Calculated properties

According to SG4, the point defect Si_Sb (7-fold site) in Ba2SrSn2Sb4 in No. 12 (on 1 of 16 sublattice sites) has a density of states within about 0.4 eV of the Fermi level of 0.291 states/eV per atom.

At the DFT (r2SCAN) level, Cd3Hg2Se3S2 in No. 8 shows a volume of 27.8 Å³ per atom.